Calculated properties

We ran HSE06 + transition-state theory with r2SCAN prefactors on H_i in low-density a-InGaZnO4 (ρ = 5.53 g/cm³) (number of atoms: 168, sample index: 4) (remark: a learned potential made the glass; the activation energy is too high, to judge by measurements; corrected for the glass's own relaxation) and found that its lg(D / cm² s⁻¹) at 100 °C, Fermi level at EC, with trapping at charge -1 is -19.3.

We ran GGA-PBEsol on a 3-atom Pd cluster on θ-TaN(0001) with a full layer of NH in the sites of the next N (lowest-energy structure found, unreacted with the surface) (remark: the same calculation in r2SCAN+rVV10 missed its lab check; an idealized termination) and found that its energy released per atom when isolated adatoms aggregate into the cluster (positive if exothermic) is 0.77 eV, its E_form per atom (vs. bulk metal) is 2.37 eV and its binding energy per atom relative to free atoms (positive = bound) is 2.08 eV.

We ran CCSD(T)//ωB97X-D3(BJ) on the gas-phase dissociative electron attachment e⁻ + FeH(CO)3 → Fe(CO)3⁻ + H (remark: not checked against measurements; some of this molecule's thresholds have a large triples correction; a ground state's spin is unsure; spin-contaminated) and found that its 0 K thermochemical limit for the reaction is 0.97 eV.

When the reaction Al(N(CH3)2)2(iPr-amd)* → Al(N(CH3)2)(iPr-amd)* + N(CH3)2* on Al-terminated Ni2Al3(10-11) (iPr-amd: N,N'-diisopropylacetamidinate) is calculated with harmonic transition-state theory on rev-vdW-DF2 (remark: this method missed its lab check on barriers), the log10(kf/s⁻¹) at 200 °C is 8.9, the log10(kf/s⁻¹) at 300 °C is 9.7, the log10(kf/s⁻¹) at 400 °C is 10.2, the lg(k_rev/s⁻¹) at 300 °C, site-normalised, unit coverages is 2.6 and the base-10 logarithm of the reactive sticking coefficient at 300 °C is 0.0.

We ran r2SCAN+rVV10 on initially bare Ir(100), after adsorbing 6.8 I per nm² (1.18 nm² cell) and found that its ⟨q_Bader⟩, added I, CN_Ir = 2 is -0.08 e and its mean I-Ir bond length for added I bonded to 2 Ir is 2.675 Å.

When an Au_{Si}-Mn_{i} pair in Si (charge -1, spin 5/2, about C3v symmetry, nucleus: Si with 4 Si at 2.36 Å, 4.51 Å from the atom with the most spin, mean of 3 alike) is calculated with r2SCAN on HSE06 geometries (remark: sensitive to the k-mesh), the spin density integrated over the atom's Voronoi cell is 0.007 electrons.

When the reaction Cu(hfac)2* → Cu(CF3C(O)CC(CF3)O)(hfac)* + H* on Al/Cu-terminated θ-CuAl2(101) (hfac: hexafluoroacetylacetonate) is calculated with rev-vdW-DF2 (remark: this method puts whole depositions too far uphill; a bond is so stretched that an adsorbate may be little more than its pieces; the surface itself rearranges), the reaction energy at infinite separation of the adsorbed species is 0.58 eV.

When Ar_{i} in Pd (space group Fm-3m) (ground-state configuration, Ar kicks out Pd and occupies its site, 13 Pd neighbours, host Pd off lattice sites) is calculated with r²SCAN (remark: run without spin, though r2SCAN would give the crystal moments), the minimum Ar-Pd distance is 2.87 Å and the distance from Ar to the nearest ideal Pd lattice site (vacant) is 0.05 Å.

When the reaction Ta-O + CH3OH → Ta-OCH3 + H-O of one molecule with one Ta-O bond in amorphous Ta2O5 (at one 1.84 Å bond picked as typical, with the attacked Ta bonded to 6 O, and the leaving O to 2 Ta at an angle of 145° to the bond) is calculated with rev-vdW-DF2 on r2SCAN+rVV10 geometries (remark: not checked against measurements; a learned potential made the glass; other bonds change too; the search is unsure in glasses with a metal; includes a lasting rearrangement of the glass), the pre-reaction complex (PRC) formation energy from the free gas molecule and the empty glass host is 0.58 eV.

We ran r2SCAN on HSE06 geometries on Mn_{Hf} in HfZrO4 (space group Pc) (polar orthorhombic phase, Hf and Zr in alternate (001) planes, charge -1, spin 2, about C1 symmetry, nucleus: Zr with 7 O at 2.04 to 2.25 Å, 3.37 Å from the atom with the most spin) and found that its spin density integrated over the atom's Voronoi cell is 0.003 electrons.

We ran G0W0@ωB97X-D3(BJ)//ωB97X-D3(BJ) on gaseous IrCp(SMe2) (name: (cyclopentadienyl)(dimethyl sulfide)iridium) (remark: not checked against measurements; a ground state's spin is unsure) and found that its binding energy of the occupied level numbered 19 from the HOMO, degenerate sets counted once is 20.1 eV, its binding energy of the occupied level numbered 20 from the HOMO, degenerate sets counted once is 22.3 eV, its binding energy of the occupied level numbered 21 from the HOMO, degenerate sets counted once is 22.8 eV, its binding energy of the occupied level numbered 22 from the HOMO, degenerate sets counted once is 25.2 eV and its binding energy of the occupied level numbered 23 from the HOMO, degenerate sets counted once is 26.8 eV.

When Cr_{Ga} in GaP (charge 0, spin 3/2, about C3v symmetry, nucleus: Cr with 4 P at 2.36 to 2.38 Å, part of the defect and with the most spin) is calculated with PBEsol on HSE06 geometries (remark: transition-metal guests' couplings missed their lab check; the orbital term is left out, and may be large), the ⁵³Cr isotropic HFCC a_iso is 12.6 MHz and the anisotropic hyperfine constant b of ⁵³Cr (A∥ = a + 2b) is -3.86 MHz.

We ran DD-PBE0 on HSE06 geometries on a Mg_{Al}-Si_{Al} pair in α-Al2O3 (space group R-3c) (charge -1, spin 1/2, about C1 symmetry, nucleus: Si with 3 O at 1.69 to 1.74 Å, part of the defect and with the most spin) (remark: this charge is never the stable one; the isotropic part lacks core polarization) and found that its ²⁹Si isotropic hyperfine coupling constant is -2526 MHz and its anisotropic ²⁹Si hyperfine constant b (A∥ = a + 2b) is -50.3 MHz.

When gaseous FeI2(CO)2 (name: dicarbonyldiiodoiron) is calculated with r2SCAN-D4//ωB97X-D3(BJ) (remark: not checked against measurements; a ground state's spin is unsure; this method's vertical and adiabatic electronic energies are in an impossible order, so at least one is poor), the first vertical ionization energy is 8.36 eV and the adiabatic ionization energy (AIE) including structural rearrangement of the cation is 8.62 eV.

When interstitial Pt inside the layer in free-standing monolayer 2H-MoTe2 is calculated with r2SCAN+rVV10, the most stable charge state for EF at midgap is 0.00 e.

When polar orthorhombic (Pca2_1) Hf0.5Zr0.5O2, Al on 6.25% of cation sites, Ti on 3.12% of cation sites, compensating O vacancies on 1.56% of O sites (zero external stress, random alloy modelled by one Zr15Hf14Al2TiO63 SQS) is calculated with GGA-PBEsol (remark: not checked against measurements; uncertain, as one strain is very soft), the VRH bulk modulus is 198 GPa and the shear modulus G (VRH) is 87 GPa.

We ran ωB97M-V/SMD//B3LYP-D4 on the aqueous cleavage of the Si-N bond of Si(NH2)2(OH)-NHSiH3 (a cluster model of silicon nitride) by H3PO4 with H3O⁺ (3 further explicit waters, etchant at 1 mol/L, its parts already together, associative path) (remark: this method missed its lab check) and found that its relative Gibbs energy of the pre-reactive complex (25 °C, separated reactants as zero) is -20.8 kJ mol⁻¹, its G_rel of the 1st TS (forming Si–O bond, 25 °C, zero at separated reactants) is -19.8 kJ mol⁻¹, its ΔG‡(TS2, H transfer) measured from the separated reactants at 25 °C is -35.9 kJ mol⁻¹, its ΔG(IM2) relative to isolated reactants (adduct, T = 25 °C) is -59.4 kJ mol⁻¹ and its Gibbs free energy of TS3 (H transfer) relative to the separated reactants at 25 °C is -44.0 kJ mol⁻¹.

When a surface O atom (bonded to 2 La, and to Zr of the adsorbate; 0.2 Å below the adsorbate-free surface's top heavy atom) beside the adsorbed product of the step O-H* + Zr(NEtMe)4 → O-Zr(NEtMe)3* + HNEtMe on hexagonal La2O3(0001) hydroxylated to 10.0 OH groups/nm² (coverage = 0.83/nm2) is calculated with PBEsol ΔSCF on r2SCAN+rVV10 geometries (remark: its lab check passed, but had no case like this; one of several forms of this termination; the surface is metastable, as it has a lower form; the product may have lower forms; a little less sure, as it converged slowly), the EB(O 1s) (adsorbate-free surface E_vac = 0, calibrated to one experimental line) is 532.88 eV.

When a surface Rh atom (bonded to 9 Rh, and to Mo of the adsorbate; level with the adsorbate-free surface's top heavy atom) beside intact adsorbed MoOCl4 on bare Rh(111) (coverage 1.01 per nm²) is calculated with r2SCAN on r2SCAN+rVV10 geometries (remark: at best metastable, as a reacted form is lower), the ground-state q_Bader(Rh) is -0.21 e and the Bader charge of Rh with the core hole (hole charge included) is -0.29 e.

We ran r2SCAN+rVV10 on WF6 on a GaN(0001) slab with 75% as many Cl as top Ga atoms (molecular adsorbate, areal density 0.95 nm⁻²) (remark: the slab has an unscreened polarization field) and found that its surface deformation energy is 0.00 eV, its ΔE_def of the adsorbate is 0.00 eV, its interaction energy between the deformed adsorbate and the deformed surface is -0.26 eV and its non-local van der Waals contribution to the adsorption energy is -0.20 eV.

We ran LAK on r2SCAN geometries on O-doped GaAlAs2 (P-4m2, 1.4×10²¹ cm⁻³, 6.25% of As sites substituted) (ordered alloy, periodic array of neutral dopants, at the undoped r2SCAN lattice, site symmetry mm2, no spin-orbit coupling) (remark: not checked against measurements; another form is close in energy, and other methods may prefer it) and found that its conduction valley offset ΔEΓ from the band edge (undoped host) is 0.142 eV and its conduction valley energy at k = 0.94·M (from Γ) relative to the CBM in the undoped host is 0.247 eV.

When the reaction In(CH3)2* + H* → InCH3* + CH4(g) (elimination from an adsorbed fragment; the group's CH3 leaves with the other site's H) at two bonded surface atoms (Al-H and N-In(CH3)2) on (10-10)-oriented AlN surface, otherwise free of adsorbates (cell area 1.23 nm²) is calculated with HSE06-D3(BJ)//r2SCAN+rVV10 (remark: its k-points omit Γ, so the gap may be too wide; the surface rearranged as it relaxed), the computed HOMO–LUMO gap of the thin slab before reaction (including surface states) is 4.10 eV, the vacuum-aligned highest occupied eigenvalue of the initial slab is -6.29 eV and the vacuum-aligned lowest empty level of the slab before the surface reaction is -2.19 eV.

We ran DD-r2SCAN on Rh on In's site in zinc-blende InP (space group F-43m) (net spin 0 μB at charge +2 and 1 μB at charge +1) (remark: such values missed their lab check) and found that its classical (Franck-Condon) emission energy for radiative electron capture at charge +2 is 1.10 eV, its Franck-Condon photoionization energy for electron release from charge +1 is 1.45 eV and its vertical optical transition energy for hole ionization at q = +2 is 0.38 eV.

When migration of the bromine interstitial in Cu (space group Fm-3m) (the diffusing bromine pushes a host copper atom off its site and takes its place along the way) is calculated with RPBE + harmonic transition-state theory on rescaled r2SCAN geometries and vibrations (remark: not checked against measurements; the small cell strains the interstitial, raising its energy; the small cell strains the saddle, raising its energy; one saddle of the network is mostly a move of host atoms, with an assumed prefactor; one hop wasn't confirmed by a DFT saddle, so a barrier may be higher; most of the impurity would be trapped at vacancies, so a measured diffusivity would be lower), the base-10 logarithm of the diffusivity D (m²/s) at 100 °C is -10.5, the base-10 logarithm of the diffusivity D (m²/s) at 400 °C is -9.3, the base-10 logarithm of the diffusivity D (m²/s) at 800 °C is -8.7, the activation energy for diffusion from the Arrhenius slope at 400 °C is 0.20 eV and the log₁₀ of the diffusivity prefactor in m²/s at 400 °C is -7.8.

When an O atom (neighbours Zn at 1.89 Å (which has 3 O), Ga at 1.91 Å (5 O), Ga at 1.94 Å (6 O)) in amorphous gallium zinc oxide with an atomic Ga:Zn ratio of 5:1 (defect-free, melt-quenched sample 6) is calculated with LAK ΔSCF on r2SCAN geometries (remark: not checked against measurements; a learned potential made the glass), the O 1s core-level shift (CLS) from the mean O binding energy in the pristine film is -1.11 eV.

When the gas-phase abstraction Rh(C2H4)2(acac) + Br → Rh(CH3C(O)CHC(CH2)O)(C2H4)2 + HBr (acac: acetylacetonate) is calculated with PBE0-D3(BJ)//ωB97X-D3(BJ) (remark: the same calculation in ωB97M-V missed its lab check on transition metals' reaction enthalpies), the ΔrH(298 K) is 22.0 kJ mol⁻¹.

We ran PBEsol on HSE06 geometries on a F_{O}-Sc_{Hf} pair in baddeleyite-type HfO2 (charge -1, spin 1/2, on the O site with 3 Hf at a mean 2.08 Å, about C1 symmetry, nucleus: Hf with 7 O at 2.04 to 2.26 Å, 5.67 Å from the atom with the most spin) and found that its spin density integrated over the atom's Voronoi cell is 0.015 electrons.

When Cl_ad on the Si-terminated NiSi2(111) slab already carrying 6.1 I adatoms per nm² (supercell area of 1.15 nm²) is calculated with rev-vdW-DF2 (remark: this method missed its lab check on clean surfaces), the adsorption energy E_ads (negative = bound) is -3.27 eV and the shift in adsorption energy vs. the clean surface (positive if weaker) is 0.31 eV.

When LiTaO3 (space group R3c) (LiNbO3-type, equibiaxial tensile strain in the (11-20) plane, relaxed along the plane normal) is calculated with GGA-PBEsol (remark: past the first instability in r2SCAN), the average in-plane true stress at 8% biaxial strain is 13.7 GPa, the average in-plane true stress at 10% biaxial strain is 14.8 GPa and the average in-plane true stress at 12% biaxial strain is 15.8 GPa.

When PtSi (space group Pnma) (MnP structure with b < a < c, under uniaxial tensile stress in the [010] direction) is calculated with RPBE (remark: in r2SCAN the structure is unstable, or nearly so, even before it's strained), the true tensile stress at 1% strain is 1.39 GPa, the true tensile stress at 2.5% strain is 3.50 GPa, the true tensile stress at 5% strain is 7.03 GPa, the true tensile stress at 7.5% strain is 10.4 GPa, the true tensile stress at 10% strain is 13.3 GPa and the true tensile stress at 12.5% strain is 15.5 GPa.

When an O vacancy near the interface of amorphous HfO2 on monolayer MoS2 (at a depth of 3.0 Å in amorphous HfO2 from interface 2, 4-fold coordinated by Hf) is calculated with HISS (remark: one site in one model; shallow levels aren't counted; a nearby site is lower; a lower state of another sort isn't counted; a lower structure may be missing), the charge state stable throughout the bandgap of single-layer MoS2 is 2 e.

When gaseous IrOCl(CO)2 is calculated with ωB97M-V//ωB97X-D3(BJ) (remark: a ground state's spin is unsure), the GS spin multiplicity is 3.